First-principles data

At the r²SCAN level, Sc5Sb4S (I4/mmm) shows a reflectance at a wavelength of 450 nm of 42 %, a reflectance at a wavelength of 550 nm of 42 %, a reflectance at a wavelength of 633 nm of 42 % and a reflectance at a wavelength of 650 nm of 41 %.

At the r²SCAN level, Ti4SiC2Sb (P-6m2) shows a reflectance at a wavelength of 450 nm of 41 %, a reflectance at a wavelength of 550 nm of 50 %, a reflectance at a wavelength of 633 nm of 49 % and a reflectance at a wavelength of 650 nm of 49 %.

According to r²SCAN, AlZnPdNi (P4mm) has a reflectance at a wavelength of 450 nm of 39 %, a reflectance at a wavelength of 550 nm of 48 %, a reflectance at a wavelength of 633 nm of 57 % and a reflectance at a wavelength of 650 nm of 59 %.

According to r²SCAN, In5Au6 (Cmmm) has a reflectance at a wavelength of 450 nm of 77 %, a reflectance at a wavelength of 550 nm of 79 %, a reflectance at a wavelength of 633 nm of 82 % and a reflectance at a wavelength of 650 nm of 83 %.

According to r²SCAN, CaLa2Ir2 (P4/mbm) has a reflectance at a wavelength of 450 nm of 56 %, a reflectance at a wavelength of 550 nm of 52 %, a reflectance at a wavelength of 633 nm of 55 % and a reflectance at a wavelength of 650 nm of 55 %.

According to r²SCAN, Pd2SrSi2 (P4/nmm) has a reflectance at a wavelength of 450 nm of 54 %, a reflectance at a wavelength of 550 nm of 66 %, a reflectance at a wavelength of 633 nm of 73 % and a reflectance at a wavelength of 650 nm of 74 %.

At the r²SCAN level, InZn5Mg6 (P2/m) shows a reflectance at a wavelength of 450 nm of 81 %, a reflectance at a wavelength of 550 nm of 74 %, a reflectance at a wavelength of 633 nm of 84 % and a reflectance at a wavelength of 650 nm of 87 %.

At the r²SCAN level, Au5AlSn2 (C2/m) shows a reflectance at a wavelength of 450 nm of 71 %, a reflectance at a wavelength of 550 nm of 76 %, a reflectance at a wavelength of 633 nm of 79 % and a reflectance at a wavelength of 650 nm of 79 %.

At the r²SCAN level, Hg4Na4K3 (Immm) shows a reflectance at a wavelength of 450 nm of 81 %, a reflectance at a wavelength of 550 nm of 78 %, a reflectance at a wavelength of 633 nm of 74 % and a reflectance at a wavelength of 650 nm of 74 %.

At the r2SCAN+rVV10 level, GaInAu2Te4 (I-4) shows a reflectance at a wavelength of 450 nm of 33 %, a reflectance at a wavelength of 550 nm of 32 %, a reflectance at a wavelength of 633 nm of 36 % and a reflectance at a wavelength of 650 nm of 38 %.

According to r²SCAN, Pt5Pd2Ti (Pbam) has a reflectance at a wavelength of 450 nm of 68 %, a reflectance at a wavelength of 550 nm of 71 %, a reflectance at a wavelength of 633 nm of 72 % and a reflectance at a wavelength of 650 nm of 73 %.

According to r²SCAN, Ga7ZnCa2 (P-4m2) has a reflectance at a wavelength of 450 nm of 63 %, a reflectance at a wavelength of 550 nm of 60 %, a reflectance at a wavelength of 633 nm of 58 % and a reflectance at a wavelength of 650 nm of 57 %.

At the r²SCAN level, Bi2NbZr8 (C2/m) shows a reflectance at a wavelength of 450 nm of 52 %, a reflectance at a wavelength of 550 nm of 54 %, a reflectance at a wavelength of 633 nm of 58 % and a reflectance at a wavelength of 650 nm of 58 %.

At the r²SCAN level, Zn3RhSr2Ge4 (P-4m2) shows a reflectance at a wavelength of 450 nm of 55 %, a reflectance at a wavelength of 550 nm of 47 %, a reflectance at a wavelength of 633 nm of 53 % and a reflectance at a wavelength of 650 nm of 55 %.

According to r²SCAN, Pt8Nb (I4/mmm) has a reflectance at a wavelength of 450 nm of 67 %, a reflectance at a wavelength of 550 nm of 64 %, a reflectance at a wavelength of 633 nm of 64 % and a reflectance at a wavelength of 650 nm of 65 %.

At the r²SCAN level, YbLiAs (Pnma) shows a reflectance at a wavelength of 450 nm of 34 %, a reflectance at a wavelength of 550 nm of 27 %, a reflectance at a wavelength of 633 nm of 26 % and a reflectance at a wavelength of 650 nm of 26 %.